Computed values

formula & symmetry & case & theory & distance from Sc to its nearest atom (in the bulk) [Å] & Löwdin charge of Sc (in the bulk) [e] \\
\hline
Mo & Im-3m & Sc on Mo's site at the 1/2⟨111⟩ edge dislocation, Burgers vector 1/2⟨111⟩, line along ⟨112⟩, glide plane (110), one defect per 7.7 Å of line & PBEsol & 2.75 & 0.14 \\